Calculated properties

We ran vdW-DF-C09 on MnFe2Pd4Co5 [Pmm2] and found that its net magnetic moment is 1.48 μB per atom.
When GdTi2F11 [Ibam, orthorhombic] is calculated with PBE+U, the net magnetic moment is 0.50 μB per atom.
When CrVO4-type iron phosphate is calculated with PBEsol, the net magnetic moment is 0.79 μB per atom.
When NiCdZn2O4 [Amm2, orthorhombic] is calculated with PBE, the net magnetic moment is 0.25 μB per atom.
When Co [Fm-3m] is calculated with LDA, the net magnetic moment is 1.65 μB per atom. Measurements on it find a saturation moment per atom of 1.75 μB (fcc, 0 K).
When MnSn2 [I4/mcm] is calculated with r2SCAN, the net magnetic moment is 0.90 μB per atom.
We ran LDA (VWN) on MnNi2Au [Pmm2, orthorhombic] and found that its net magnetic moment is 1.15 μB per atom.
We ran SCAN on La2FeAlO6 [P4/mmm] (at 8 GPa) (remark: doubtful) and found that its net magnetic moment is 0.42 μB per atom.
We ran PBE on Ca2RuSnO6 [I4/m, tetragonal] (remark: not the ground state) and found that its net magnetic moment is 0.20 μB per atom.
When VSnPtSe6 [P3m1] (+0.5% uniaxial strain along [11-20]) is calculated with rev-vdW-DF2, the net magnetic moment is 0.14 μB per atom.
We ran r2SCAN on FeCo3GeSi3 [R3, rhombohedral] and found that its net magnetic moment is 0.37 μB per atom.
We ran PBEsol on RuCoSi2 [P21, monoclinic] (+1.2% shear strain between [010] and [100]) and found that its net magnetic moment is 0.17 μB per atom.
When Mn2GeMoO7 [Cm, monoclinic] is calculated with PBEsol, the net magnetic moment is 0.91 μB per atom.
When Fe2PtNi [Pmmm, orthorhombic] (-1.6% biaxial strain in the (010) plane) is calculated with PBEsol, the net magnetic moment is 1.56 μB per atom.
When Ru2RhCo [Pmm2, orthorhombic] (+3% biaxial strain in the (001) plane) is calculated with PBEsol, the net magnetic moment is 0.00 μB per atom.
We ran LDA on VO2 [Pmc21] (+3% biaxial strain in the (001) plane) (remark: not the ground state) and found that its net magnetic moment is 0.00 μB per atom.
When CoCu [P-6m2, hexagonal] is calculated with PBEsol, the net magnetic moment is 0.82 μB per atom.
We ran HSE06 on VPtS4 [P2/m] (at 2 GPa) and found that its net magnetic moment is 0.25 μB per atom.
When Sr2CrAsO6 [Fm-3m, cubic] is calculated with PBE+U, the net magnetic moment is 0.00 μB per atom.
When Ni2Cu3 [R-3m, rhombohedral] is calculated with AM05 (remark: doubtful), the net magnetic moment is 0.05 μB per atom.
When Mn2SeTe [C222] (+2% uniaxial strain along [001]) is calculated with PBE, the net magnetic moment is 0.00 μB per atom.
We ran LDA on Ni [Im-3m] and found that its net magnetic moment is 0.54 μB per atom. Experiment gives Ni (bcc, Im-3m) a saturation moment per atom of 0.52 μB (film, grown on GaAs(100), thickness up to 3.5 nm).
When CaCoC2O6 [R-3, rhombohedral] is calculated with r2SCAN, the net magnetic moment is 0.30 μB per atom.
When La2TiMnS6 [Fm-3m, cubic] is calculated with PBEsol, the net magnetic moment is 0.29 μB per atom.
We ran PBE on VRuP6 [P-1, triclinic] and found that its net magnetic moment is 0.20 μB per atom.
When CrMoC2 [R-3m] (+2% biaxial strain in the (0001) plane) is calculated with LDA, the net magnetic moment is 0.38 μB per atom.
When Fe5CdO8 [F-43m, cubic] is calculated with WC, the net magnetic moment is 1.00 μB per atom.
When HfVCl8 [P2, monoclinic] is calculated with LDA, the net magnetic moment is 0.10 μB per atom.
When tetragonal diiron arsenide [P4/nmm, tetragonal] is calculated with PBEsol, the net magnetic moment is 1.10 μB per atom.
We ran PBE on Cs2LiMnC6N6 [Fm-3m, cubic] (-3% uniaxial strain along [110], other dimensions held) and found that its net magnetic moment is 0.12 μB per atom.
When Pt2CoNi [I-4m2] is calculated with PBEsol, the net magnetic moment is 0.80 μB per atom.
We ran PBE on VO [I4/mmm] (+3.6% shear strain between [110] and [001]) and found that its net magnetic moment is 0.00 μB per atom.